DFT results

PBE gives Sn₆Fe₃La (Pmmn) a lattice constant a of 4.394 Å, a lattice constant b of 7.563 Å and a lattice constant c of 12.62 Å. PBEsol predicts that Fe₄EuCaSi₄ (Cmmm) ((010) biaxial strain, ε = -1%) has a lattice constant a of 5.474 Å, a lattice constant b of 9.914 Å, a lattice constant c of 5.470 Å, a density of 5.905 g/cm³, a mean distance to the nearest neighbour of 2.411 Å and a shortest distance from Fe to its first shell of neighbours of 2.256 Å. r2SCAN gives Pt₆CrV (P4/mmm) a lattice constant a of 5.501 Å, a lattice constant c of 3.904 Å, a density of 17.90 g/cm³, a mean distance to the nearest neighbour of 2.732 Å, a shortest distance from Cr to its first shell of neighbours of 2.751 Å and a longest distance from Cr to its first shell of neighbours of 2.773 Å. HSE06 gives Hf2ZrTiO8 (C2/m) (+1% biaxial strain in the (001) plane) a lattice constant a of 9.590 Å, a lattice constant b of 6.377 Å, a lattice constant c of 4.718 Å, a density of 7.183 g/cm³, a mean distance to the nearest neighbour of 2.015 Å and a shortest distance from Ti to its first shell of neighbours of 1.976 Å.